First-principles data

Compound	Case	Method	Remark	Result
amorphous gallium zinc oxide with an atomic Ga:Zn ratio of 1:1	O atom (of those within 4 Å) whose 1s level changes most at an O vacancy holding one H (charge -1; with two electrons trapped on metals)	HSE06 ΔSCF on r2SCAN geometries	not checked against measurements; a learned potential made the glass; some sites may ionize in a larger cell; some sites aren't minima in HSE06; some sites include a lasting rearrangement of the glass	1σ spread of the O 1s core-level binding-energy shift over 27 sites 0.42 eV
amorphous indium gallium oxide with an atomic In:Ga ratio of 1:1	O atom (of those within 4 Å) whose 1s level changes most at an O vacancy holding one H (charge +1)	LAK ΔSCF on r2SCAN geometries	not checked against measurements; a learned potential made the glass; some sites aren't minima in HSE06; some sites include a lasting rearrangement of the glass	1σ spread of the O 1s core-level binding-energy shift over 24 sites 0.46 eV
amorphous multicomponent oxide with In, Ga and Zn cations in a mole ratio of 5:1:6	hydroxyl's O at interstitial H (charge +1)	HSE06 ΔSCF on r2SCAN geometries	a learned potential made the glass; some sites aren't minima in HSE06; some sites include a lasting rearrangement of the glass	1σ spread of the O 1s core-level binding-energy shift over 30 sites 0.40 eV
amorphous indium zinc oxide with an atomic In:Zn ratio of 1:3	hydroxyl's O at an O vacancy holding two H (charge +2)	LAK ΔSCF on r2SCAN geometries	a learned potential made the glass	1σ spread of the O 1s core-level binding-energy shift over 7 sites 0.32 eV
amorphous multicomponent oxide with In, Ga and Zn cations in a mole ratio of 2:1:2	O atom (of those within 4 Å) whose 1s level changes most at interstitial H (charge -1)	LAK ΔSCF on r2SCAN geometries	not checked against measurements; a learned potential made the glass; some sites aren't minima in HSE06; some sites include a lasting rearrangement of the glass; most sites probably have a lower form	1σ spread of the O 1s core-level binding-energy shift over 28 sites 0.42 eV
amorphous multicomponent oxide with In, Ga and Zn cations in a mole ratio of 2:3:1	O atom (of those within 4 Å) whose 1s level changes most at an O vacancy (charge +2)	r2SCAN ΔSCF	not checked against measurements; a learned potential made the glass; some sites include a lasting rearrangement of the glass	1σ spread of the O 1s core-level binding-energy shift over 36 sites 0.49 eV
amorphous multicomponent oxide with In, Ga and Zn cations in a mole ratio of 4:2:3	O atom (of those within 4 Å) whose 1s level changes most at interstitial H (charge -1)	HSE06 ΔSCF on r2SCAN geometries	not checked against measurements; a learned potential made the glass; some sites include a lasting rearrangement of the glass; most sites probably have a lower form	1σ spread of the O 1s core-level binding-energy shift over 24 sites 0.45 eV
amorphous multicomponent oxide with In, Ga and Zn cations in a mole ratio of 2:1:1	hydroxyl's O at an O vacancy holding two H (charge +2)	r2SCAN ΔSCF	a learned potential made the glass; some sites include a lasting rearrangement of the glass	1σ spread of the O 1s core-level binding-energy shift over 8 sites 0.36 eV
amorphous multicomponent oxide with In, Ga and Zn cations in a mole ratio of 1:2:1	O atom (of those within 4 Å) whose 1s level changes most at an O vacancy holding one H (charge +1)	LAK ΔSCF on r2SCAN geometries	not checked against measurements; a learned potential made the glass; some sites include a lasting rearrangement of the glass	1σ spread of the O 1s core-level binding-energy shift over 24 sites 0.47 eV
InGaZnO4 (amorphous, low density, 5.53 g/cm³)	O atom (of those within 4 Å) whose 1s level changes most at interstitial H (charge -1)	r2SCAN ΔSCF	not checked against measurements; a learned potential made the glass; some sites include a lasting rearrangement of the glass; most sites probably have a lower form	1σ spread of the O 1s core-level binding-energy shift over 32 sites 0.33 eV
amorphous gallium zinc oxide with an atomic Ga:Zn ratio of 2:1	O atom (of those within 4 Å) whose 1s level changes most at an O vacancy holding one H (charge -1; with two electrons trapped on metals)	HSE06 ΔSCF on r2SCAN geometries	not checked against measurements; a learned potential made the glass; some sites may ionize in a larger cell; some sites include a lasting rearrangement of the glass	1σ spread of the O 1s core-level binding-energy shift over 26 sites 0.42 eV